First-principles data

gas-phase reaction SbH2F → SbH2 + F
functional: PBE0-D3(BJ)
Sb-F distance to the leaving ligand in the reactant: 1.921 Å
total Wiberg-Mayer bond order to the leaving ligand: 0.62
relaxed force constant of the bond that breaks: 359 N/m
Bader charge on the leaving ligand in the reactant: -0.72 e
electronic dissociation energy to unrelaxed fragments: 420 kJ/mol

gaseous Ni(OAc)2, name: bis(acetato)nickel
functional: ωB97M-V//ωB97X-D3(BJ)
remark: a ground state's spin is unsure
ground-state spin multiplicity: 3

TiC [Fm-3m], vacancy-assisted platinum migration, replacing carbon, with a carbon-site vacancy as its partner
functional: RPBE on r2SCAN geometries
remark: not checked against measurements
solute-vacancy binding energy (positive if they attract): 0.27 eV

clean TiN(100), reaction Mo(C6H6)2 → C12H11Mo* + H* (by C-H scission, on the surface's metal atoms) at a full inhibitor layer of bis(dimethylamino)dimethylsilane (bound by SiMe2(NMe2)2 → SiC4H12N* + C2H6N*; 1.1 per nm²), 1.78 nm² supercell
functional: optB88-vdW//r2SCAN+rVV10
remark: not checked against measurements; from a constrained structure, not a true saddle; its electronic state is in doubt
activation barrier (from the adsorbed state): 2.03 eV

Si0.5Ge0.5(100)-(2×1), with one H on each dimer atom, band of the bend of SiH bonded to two Ge and Si (2 modes per cell) at the reacting site before the step Si-H* + MoO2Cl2 → Si-MoO2Cl* + HCl, 1.2 nm² cell
functional: r2SCAN+rVV10
remark: not checked against measurements; this method's intensities are noisy on Si and Ge, and weak ones by twofold or more; one random arrangement of the alloy
infrared intensity (per cell, field normal to the surface): 0.2 km/mol

the aqueous conversion of [CrF2(OH)3(H2O)]²⁻ (octahedral, quartet) to [CrF2(OH)3]²⁻ (square pyramidal, quartet), balanced by liquid water
functional: ωB97M-V/SMD//B3LYP-D4 with no outer waters
remark: not checked against measurements
standard Gibbs energy change at 25 °C: 17.1 kJ/mol

gas-phase reaction AlCp → Al + Cp
functional: r2SCAN-D4//PBE0-D3(BJ)
remark: not checked against measurements
reaction enthalpy at 298 K: 384.3 kJ/mol

electron-impact ion-pair formation from gas-phase AsO(OH)2 giving As(OH)2⁺ and O⁻
functional: r2SCAN-D4//ωB97X-D3(BJ)
remark: not checked against measurements
thermochemical threshold energy at 0 K: 9.87 eV

non-crystalline Ga-Zn oxide of metal composition Ga:Zn = 2:1, Ga atom (bonded to 4 O at 1.83 to 1.92 Å) (the lower in coupling of 2 such), non-defective cell, melt-quench realization 1
functional: LAK on r2SCAN geometries
remark: such values missed their lab check; a learned potential made the glass
quadrupole coupling C_Q of ⁷¹Ga: 14.2 MHz

vacancy of Pd in free-standing monolayer PdS2 (pentagonal)
functional: HSE06
remark: such values missed their lab check
transition level above valence band (-1/-2): 2.42 eV
transition level below conduction band (-1/-2): -0.24 eV
transition level relative to the vacuum level (-1/-2): -3.78 eV

NH2- and H-passivated Si(100)-2×1 with one of each per dimer, lined up on opposite sides of the dimer row, reaction N-H* + MgCp2 → N-Mg(C5H5)* + CpH (first ligand exchange), 1.18 nm² supercell
functional: RPBE//r2SCAN+rVV10
remark: not checked against measurements
reaction energy (from the separated reactants to the separated products): 0.14 eV
reaction energy (from the separated reactants to the adsorbed products, before desorption): 0.61 eV
desorption energy of the gaseous product: -0.47 eV

C [Fd-3m], vacancy of C next to interstitial H, charge -1, spin 1, about C3v symmetry, nucleus: C with 4 C at 1.50 to 1.55 Å, 1.5 Å from the atom with the most spin, mean of 6 alike
functional: DD-PBE0 on HSE06 geometries
isotropic ¹³C hyperfine coupling a: -5.94 MHz
axial ¹³C hyperfine coupling b (A∥ = a + 2b): 1.09 MHz
net spin on the atom (in its Voronoi cell): 0.005 electrons

methyl-functionalized amorphous SiO2 (model of SiOCH) with 2.8 Si-CH3/nm² and 1.4 OH/nm², reaction O-H* + Ru(tmm)(CO)3 → O-Ru(CO)3(tmm·H)* (Ru(tmm)(CO)3 = tricarbonyl(trimethylenemethane)ruthenium) at a full inhibitor layer of butanoic acid (bound by nPrCOOH + OH* → C4H7O2* + H2O; 0.7 per nm²), in-plane cell area 1.45 nm², pressure of the gas 10 Pa
functional: transition-state theory on optB88-vdW//r2SCAN+rVV10
remark: not checked against measurements; one patch of a glass that a learned potential made; the slab may have a lower form; with estimated vibrations
log10 of the rate constant of the reaction from the adsorbed state in s⁻¹ (250 °C): -11.8

m-ZrO2, point defect H_i, +1 charge state, 1 × 10²⁰ defects per cm³, excluding phonon scattering by free carriers
functional: HSE06 (partly with r2SCAN force constants) + T-matrix and Boltzmann transport
remark: the same calculation in r2SCAN missed its lab check on dopants that give free carriers; the defect's scattering is probably a little low; the host's anharmonic force constants fit less well than usual
mean phonon-defect scattering rate from the force-constant change alone (1.5 THz): 0.24 ns⁻¹
mean phonon-defect scattering rate from the force-constant change alone (2 THz): 0.79 ns⁻¹
mean phonon-defect scattering rate from the force-constant change alone (3 THz): 5.8 ns⁻¹
mean phonon-defect scattering rate from the force-constant change alone (4 THz): 18 ns⁻¹
mean phonon-defect scattering rate from the force-constant change alone (6 THz): 36 ns⁻¹
mean phonon-defect scattering rate from the force-constant change alone (8 THz): 44 ns⁻¹

gaseous Mo(acac)3, acac: acetylacetonato
functional: PBE0-D3(BJ)
dipole moment: 0.03 D
HOMO energy: -4.91 eV
computed HOMO-LUMO gap: 3.21 eV
zero-point energy: 890.7 kJ/mol
standard entropy at 298 K: 716 J/(mol K)
harmonic wavenumber of the strongest infrared band: 1623 cm-1

ordered PbZr0.5Ti0.5O3 [R3m], vanadium on the zirconium site
functional: HSE06
remark: this method missed its lab check
highest stable charge: 1 e

thermal ALD of Ru on Ru(0001) using Ru(p-cymene)(CHD) and H2, doses: 10 Pa for 2 s then 100 Pa for 10 s, with 5 s purges, chd: 1,3-cyclohexadiene, cymene: p-cymene
functional: a mean-field microkinetic model on r2SCAN+rVV10//rev-vdW-DF2 (worse than guessing on published processes)
remark: this model missed its lab check; the model has no sink for the precursor's carbon, so any that stays limits growth; no growth of Ru, with solid C favoured; that may be false, as this functional puts deposition too far uphill; not yet steady
net Ru growth per cycle (100 °C): 0.086 atoms/nm²

amorphous InGaZnO4 (a-InGaZnO4), Zn atom (with a share of the trapped electrons; neighbours O at 2.05, 2.16, 2.17 and 2.24 Å; nearest metal Ga at 2.58 Å; 1.93 Å from the defect) at an O vacancy (charge 0; the missing O was bonded to 2 Ga and 1 Zn; nearest metals Ga at 1.3 Å, Zn at 1.9 Å, Ga at 2.5 Å, Ga at 3.1 Å and Zn at 3.4 Å)
functional: r²SCAN
remark: such values missed their lab check; a learned potential made the glass
quadrupole coupling C_Q of ⁶⁷Zn: -13.9 MHz
field-gradient asymmetry η: 0.79

one Sn atom on free-standing monolayer h-BN with a six-atom hole (one ring)
functional: HSE06+rVV10 on r2SCAN+rVV10 geometries
remark: the same calculation in r2SCAN+rVV10 missed its lab check
binding energy (at its deepest site, against the free atom, positive if bound): 5.69 eV
energy relative to the free atom (at the transition state for passing through): -5.71 eV
energy relative to an adatom on the pristine sheet (at its deepest site): -5.15 eV
energy relative to an adatom on the pristine sheet (at the transition state for passing through): -5.17 eV

Ge–Ge oxidation by H2O2(aq) in the Ge(GeH3)F2-GeH3 cluster model of Ge, reactants plus 3 explicit H2O, etchant conc. 1 M, multistep oxidative route
functional: r2SCAN-D4/SMD//B3LYP-D4
remark: this method missed its lab check; the change with temperature is unreliable; ωB97M-V's barriers for Ge and SiGe are far above those from measured etch rates
log10 of the Eyring rate per bond in s⁻¹ (80 °C, 1 mol/L of etchant): 1.0

reaction Nb(N(CH3)2)5(g) + 2 SiHCl3(g) → NbSi2(s) + 5 CH3NCH2(g) + 1/2 H2(g) + 6 HCl(g)
functional: optB88-vdW//rev-vdW-DF2
remark: this method missed its lab check, putting depositions too far uphill
electronic reaction energy: 10.10 eV
reaction free energy with each gas at 1 bar (200 °C): 3.19 eV
reaction free energy with each gas at 1 bar (300 °C): 1.93 eV
reaction free energy with each gas at 1 bar (400 °C): 0.68 eV

CH3CH(CH3)N adsorbed on Ni/Si-terminated NiSi(111)
functional: rev-vdW-DF2
remark: this method missed its lab check
formation energy (against CH4(g), NH3(g) and H2(g)): 1.06 eV

scandium-doped AlN, rocksalt phase, doping level 66.7% of cation sites, fully relaxed Sc32Al16N48 supercell, one special quasi-random structure
functional: r²SCAN
lattice constant a: 4.369 Å

an isolated pair of neutral K and Ge atoms, lowest electronic state found, relative to the separate atoms
functional: scalar-relativistic r2SCAN
remark: not checked against measurements
interaction energy (1.8 Å apart): 4.835 eV
interaction energy (2 Å apart): 2.256 eV
interaction energy (2.2 Å apart): 0.495 eV
interaction energy (2.4 Å apart): -0.662 eV
interaction energy (2.6 Å apart): -1.293 eV

W at the Mo Σ3 (111) symmetric tilt GB with [1-10] tilt axis (bcc), one segregated atom for every 0.69 nm² of boundary
functional: PBEsol
remark: the same calculation in r2SCAN missed its lab check
segregation energy from a substitutional site in bulk Mo (negative if bound) (most stable site): 0.00 eV

bare W(110) substrate, ordered monolayer of the thiol C12H26S (R-SH → RS* + ½ H2, R = dodecyl), 3.54 molecules/nm², 1 per cell
functional: optB88-vdW on rev-vdW-DF2 geometries
remark: not checked against measurements
reaction energy per molecule (from the uncoated surface and the gas, negative if favourable): -3.65 eV

amorphous HfO2 with 6.7 OH/nm², tetrakis(tert-butoxo)hafnium adsorbed on a full inhibitor layer of aniline (bound by aniline + OH* → C6H6N* + H2O; 4.2 per nm²), less one molecule per cell,, 1.19 nm² supercell
functional: transition-state theory on ωB97M-V//r2SCAN+rVV10
remark: not checked against measurements; crowded by its periodic images; one patch of a glass that a learned potential made; with estimated vibrations
Arrhenius activation energy of molecular desorption (250 °C): 1.29 eV
log10 of the rate constant of molecular desorption in s⁻¹ (150 °C): 5.4
log10 of the rate constant of molecular desorption in s⁻¹ (250 °C): 8.4
log10 of the rate constant of molecular desorption in s⁻¹ (350 °C): 10.4

reaction Al(CH3CH(CH2)CH3)2(iPr-amd)* → Al(CH3CH(CH2)CH3)2* + iPr-amd* on Al/Co-terminated CoAl(110), iPr-amd: N,N'-diisopropylacetamidinate
functional: r2SCAN+rVV10//rev-vdW-DF2
remark: the same calculation in rev-vdW-DF2 missed its lab check; the slab's lower magnetic state isn't used
activation barrier from the adsorbed reactant: 0.75 eV
energy of the transition state relative to the gas-phase reactant: -1.15 eV

CHF2CHCF3⁻ + H dissociation channel of electron attachment to an isolated CF3CH2CHF2 molecule, parent molecule: 1,1,1,3,3-pentafluoropropane
functional: r2SCAN-D4//ωB97X-D3(BJ)
remark: not checked against measurements
thermochemical threshold energy at 0 K: 1.93 eV

Cl atom loss from gaseous GaCl2(NH3) to form GaCl(NH3)
functional: CCSD(T)//ωB97X-D3(BJ)
remark: not checked against measurements
bond dissociation energy at 0 K: 2.53 eV

isolated Ti atom on substrate-free single-layer h-BN with a 21.8° misorientation tilt boundary of pentagons and heptagons having homonuclear N-N bonds
functional: RPBE on r2SCAN+rVV10 geometries
remark: the same calculation in r2SCAN+rVV10 missed its lab check; a lower path may be missing; the highest hop lies on one face, not in the crossing
energy relative to the free atom (at the transition state for passing through): 0.44 eV
energy relative to an adatom on the pristine sheet (at the transition state for passing through): 0.81 eV

monoclinic ZrO2(010) between TiN(001) electrodes with 5.5 more O per nm², O atom (bonded to 1 Al at 1.85 Å and 3 Zr at 2.27 to 2.29 Å; bonded to the added Al; 4.4 Å into the monoclinic ZrO2(010) from the electrode's outer plane) at Al on Zr's site (3.4 Å into the monoclinic ZrO2(010) from the electrode's outer plane) in a stack
functional: PBEsol ΔSCF on r2SCAN geometries
remark: atoms' shifts narrowly missed their lab check; one small model of the interface; includes a wider rearrangement of the stack; atoms move off their sites
core-level O 1s binding-energy shift (relative to the same atom without the defect): 0.61 eV
initial-state part of the O 1s shift (relative to the same atom without the defect): 0.31 eV
final-state (screening) part of the O 1s shift (relative to the same atom without the defect): 0.30 eV